{"formula": "Y4C2Sb", "sg": "Cmcm", "case": "Y 3d core level, reference: yttrium, in space group 194", "xc": "DFT-r2SCAN", "E_B referred to the Fermi level [eV]": 155.70, "core-level binding energy shift [eV]": -0.10, "initial-state contribution to the core-level shift [eV]": -0.63, "relaxation contribution to the binding energy shift [eV]": 0.54}
{"formula": "NbS", "sg": "P-6m2", "case": "Nb 3d5/2 core level", "xc": "DFT-HSE06", "E_B referred to the Fermi level [eV]": 202.64}
{"formula": "Cu3Si", "sg": "I4/mmm", "case": "Cu 2p core level, reference: copper, in space group 225", "xc": "DFT-r2SCAN", "E_B referred to the Fermi level [eV]": 933.57, "core-level binding energy shift [eV]": 0.87, "initial-state contribution to the core-level shift [eV]": 0.86, "relaxation contribution to the binding energy shift [eV]": 0.01}
{"formula": "ordered HgTe0.25Se0.25S0.5", "sg": "I-42m", "case": "Se 3d core level, reference: 2H-NbSe2, in space group 194", "xc": "DFT-r2SCAN", "E_B referred to the Fermi level [eV]": 53.34, "core-level binding energy shift [eV]": 0.24, "initial-state contribution to the core-level shift [eV]": 0.25, "relaxation contribution to the binding energy shift [eV]": -0.01}
{"formula": "Au2CaGe2", "sg": "I4/mmm", "case": "Au 4f core level, reference: gold, in space group 225", "xc": "DFT-r2SCAN", "E_B referred to the Fermi level [eV]": 84.82, "core-level binding energy shift [eV]": 0.82, "initial-state contribution to the core-level shift [eV]": 0.74, "relaxation contribution to the binding energy shift [eV]": 0.08}
{"formula": "Rh3Cr", "sg": "Pm-3m", "case": "Cr 2p core level, reference: chromium, in space group 229", "xc": "DFT-r2SCAN", "E_B referred to the Fermi level [eV]": 574.95, "core-level binding energy shift [eV]": 0.69, "initial-state contribution to the core-level shift [eV]": -0.72, "relaxation contribution to the binding energy shift [eV]": 1.41}
{"formula": "Co2AlSi2", "sg": "P-3m1", "case": "Si 2p3/2 core level", "xc": "DFT-HSE06", "E_B referred to the Fermi level [eV]": 99.53}
{"formula": "NiCoSi4", "sg": "P4/mmm", "case": "Ni 2p core level, reference: NiAl, in space group 221", "xc": "DFT-r2SCAN", "E_B referred to the Fermi level [eV]": 854.21, "core-level binding energy shift [eV]": 1.41, "initial-state contribution to the core-level shift [eV]": 1.16, "relaxation contribution to the binding energy shift [eV]": 0.25}
{"formula": "Al3Ni4Sc2", "sg": "Cmce", "case": "Sc 2p core level, reference: scandium, in space group 194", "xc": "DFT-r2SCAN", "E_B referred to the Fermi level [eV]": 398.66, "core-level binding energy shift [eV]": 0.36, "initial-state contribution to the core-level shift [eV]": 0.10, "relaxation contribution to the binding energy shift [eV]": 0.26}
{"formula": "Sn4Ir", "sg": "P3_121", "case": "Ir 4f core level, reference: iridium, in space group 225", "xc": "DFT-r2SCAN", "E_B referred to the Fermi level [eV]": 60.23, "core-level binding energy shift [eV]": -0.57, "initial-state contribution to the core-level shift [eV]": -0.87, "relaxation contribution to the binding energy shift [eV]": 0.30}
{"formula": "SnAuY2", "sg": "Amm2", "case": "Au 4f core level, reference: gold, in space group 225", "xc": "DFT-r2SCAN", "E_B referred to the Fermi level [eV]": 84.77, "core-level binding energy shift [eV]": 0.77, "initial-state contribution to the core-level shift [eV]": 0.82, "relaxation contribution to the binding energy shift [eV]": -0.05}
{"formula": "CoNi3Si8", "sg": "Pm-3m", "case": "Si 2p core level, reference: silicon, in space group 227", "xc": "DFT-r2SCAN", "E_B referred to the Fermi level [eV]": 99.89, "core-level binding energy shift [eV]": 1.10, "initial-state contribution to the core-level shift [eV]": 1.51, "relaxation contribution to the binding energy shift [eV]": -0.41}
{"formula": "Sc6SbS4", "sg": "Cmcm", "case": "Sb 3d core level, reference: antimony, in space group 166", "xc": "DFT-r2SCAN", "E_B referred to the Fermi level [eV]": 527.77, "core-level binding energy shift [eV]": -0.43, "initial-state contribution to the core-level shift [eV]": -0.62, "relaxation contribution to the binding energy shift [eV]": 0.20}
{"formula": "Y3C4", "sg": "P4/mnc", "case": "C 1s core level, reference: graphite, in space group 194", "xc": "DFT-r2SCAN", "E_B referred to the Fermi level [eV]": 282.48, "core-level binding energy shift [eV]": -1.92, "initial-state contribution to the core-level shift [eV]": -0.87, "relaxation contribution to the binding energy shift [eV]": -1.04}
{"formula": "Pd3Ag2As2", "sg": "C2/m", "case": "As 3d core level, reference: arsenic, in space group 166", "xc": "DFT-r2SCAN", "E_B referred to the Fermi level [eV]": 41.00, "core-level binding energy shift [eV]": -0.70, "initial-state contribution to the core-level shift [eV]": -0.28, "relaxation contribution to the binding energy shift [eV]": -0.42}
{"formula": "Al3Pt2", "sg": "P-3m1", "case": "Al 2p core level, reference: aluminium, in space group 225", "xc": "DFT-r2SCAN", "E_B referred to the Fermi level [eV]": 73.07, "core-level binding energy shift [eV]": 0.37, "initial-state contribution to the core-level shift [eV]": -0.03, "relaxation contribution to the binding energy shift [eV]": 0.40}